Simulation summary

Calculations on a Si vacancy with added H near the interface of pseudomorphic Si0.75Ge0.25 on Si(001) (3.4 Å into the Si0.75Ge0.25 from interface 1) with TASK (remark: one site in one model; one charge is only metastable; the same calculation in HSE06 missed its lab check) yield a trap energy ET − EV for the +1/0 transition, with respect to the Si0.75Ge0.25 valence band of -0.19 eV and a trap energy ET − EV for the -1/-2 transition, with respect to the Si0.75Ge0.25 valence band of 1.17 eV.
With DFT (r2SCAN), we obtain for a Si dangling bond (backed by two Si and one Ge, a model of the Pb1 centre) with B in place of the Si near the interface of SiO2 on Si0.75Ge0.25(001) coherently strained to Si (at a depth of 1.0 Å in the Si0.75Ge0.25 from interface 1) (remark: one site in one model; one charge is only metastable; the same calculation in HSE06 missed its lab check) a trap energy ET − EV for the 0/-1 transition, with respect to the Si0.75Ge0.25 valence band of 0.64 eV.